r2SCAN meta-GGA predicts that Ta6C2N (P-31m, #162) has a density of 15.26 g/cm³, a cohesive energy of 8.33 eV/atom and a states at Fermi level of 0.277 per eV per atom. VASP (PBEsol) gives Li-doped CuGaSe2 (10^18.8 cm⁻³) grown at 650 °C with an anion share of 1 and a Cu share of 0.75 (remark: a lower limit) a log10 of the solubility per cm³ of 21.50. r2SCAN meta-GGA gives DyNiGe2 (Immm) a density of 8.74 g/cm³, an energy above competing phases of 9 meV/atom and a states at Fermi level of 0.37 per eV per atom. r2SCAN meta-GGA predicts that NbSe2Cl2 (C2/m) has a magnetic moment of 0.0 μB/atom. Our DFT code (PBEsol) gives Si: the Si(001) surface with 1 Ge and 3 O added, and 1 Si removed, structure 31ef45 an energy from the start of -4.97 eV. PBEsol barriers and modes in the five-frequency model gives Ag dissolved in Al at 265 °C a log10 of the solute's D in cm²/s of -13.78. Our DFT code (r2SCAN) gives 20% ZnTe-alloyed CdTe:As (N_As = 10^17.4 cm⁻³, T_growth = 420 °C, anion share = 0.2) (remark: an upper limit) a log10 of the compensating charge per cm³ of 12. r2SCAN meta-GGA gives sulvanite-type Cu3TaS4 (P-43m) a density of 5.01 g/cm³, an energy above competing phases of -64 meV/atom and a cohesive energy of 4.65 eV/atom. r2SCAN+U ΔSCF, scaled to measurement gives KAlF4 (potassium aluminium tetrafluoride) (P4/mbm, #127) an estimated energy of Eu²⁺'s lowest 4f-5d absorption of 3.32 eV. mTASK gives Rb2CF6 (P-421m, #113) a calculated excess of the least direct gap over the band gap in mTASK of 0.05 eV. r2SCAN+rVV10 gives InSnAsO6 (P312) a calculated least direct gap of 2.13 eV. r2SCAN meta-GGA predicts that K2BeO2(10-2) surface (P21/c, #14) has a surface energy of 0.4 J/m2. r2SCAN meta-GGA gives Os2AuAl3(001) surface (P4/mmm, #123) (remark: on the Al side of (001), nearest to Al and Os) an energy of H2's fragments side by side in r2SCAN of -0.59 eV. r2SCAN meta-GGA predicts that the hydrogen interstitial (H_i) in MgAl2GeAs4 (I-4, #82) has a binding energy of one added H atom of -1.13 eV, a volume that one added H atom takes up of 14.0 Å³ and a change of the cell's net moment with one H atom added of 0.00 μB. r2SCAN meta-GGA predicts that Ta2CTe2 (P-3m1, #164) has a magnetic moment of 0.0 μB/atom. GGA-PBE predicts that Ni3S4 (P-3m1) has a formation energy of -0.3 eV/atom. As measured, Ni3S4 (Fd-3m) has a formation enthalpy of -301.2 kJ/mol, or -0.446 eV/atom (298 K). GGA-PBEsol gives three-coordinated fluorine with a neighboring yttrium atom in a 2 nm HfO2 dielectric (1.15 nm SiO2 underlayer, +0.2 V dipole) an equivalent oxide thickness of 1.60 nm. r2SCAN+rVV10 gives Ti4Re2Hg(001) surface (P4/nmm, #129) a work function of 4.4 eV. GGA-PBE predicts that Sc2Sb(001) surface (P4/nmm, #129) has a work function of 3.0 eV. r2SCAN meta-GGA gives Li2MgGeO4 (lithium magnesium germanate) (P4122, #91) a volume of 9 Å³/atom. r2SCAN+rVV10 predicts that cubic dilithium sulfide(111) surface has an ionization potential of 4.8 eV. r2SCAN+rVV10 predicts that LiGaO2 (lithium metagallate) (Pmc21, #26) has a calculated band gap of 3.8 eV. In the lab, LiGaO2 (orthorhombic, Pna21) shows a band gap of 5.6 eV. r2SCAN meta-GGA predicts that the hydrogen interstitial (H_i) in ScMg2 (P63/mmc, #194) has a binding energy of one added H atom of 0.55 eV, a volume that one added H atom takes up of 1.0 Å³ and a change of the cell's net moment with one H atom added of -1.6 μB. HSE06, with the vacuum from r2SCAN+rVV10 gives a (001) slab of ThNBr (thorium nitride bromide) (P4/nmm, #129) an ionisation energy by HSE06 of 6.49 eV and an electron affinity by HSE06 at the most stable face of 2.97 eV. r2SCAN+rVV10 gives Na2PbCl6 (sodium hexachloroplumbate(IV)) (R-3, #148) a density of 3.31 g/cm³, an energy above competing phases of 21 meV/atom and a cohesive energy of 2.94 eV/atom. r2SCAN meta-GGA gives Li2Ba2Ta3O10(001) surface (I4/mmm, #139) (another termination) a surface energy of 1.2 J/m2. r2SCAN meta-GGA predicts that CeNbSi (P4/nmm) has a formation energy of -0.6 eV/atom. r2SCAN meta-GGA predicts that Ca2NdMg4Ge4(013) surface (Imm2, #44) has a surface energy of 0.9 J/m2. r2SCAN+rVV10 predicts that the (001) surface of SrNH (Pnma) has a surface energy of 0.6 J/m2. DD-r2SCANH with spin-orbit coupling gives HAsO2 (Cmm2) a calculated band gap of 6.5 eV. HSE06 hybrid DFT predicts that TlCuWS4 (I-4) has a calculated band gap of 2.1 eV. r2SCAN meta-GGA gives SrSn2Br6 (C2/m, #12) an electron effective mass of 0.63 m_e.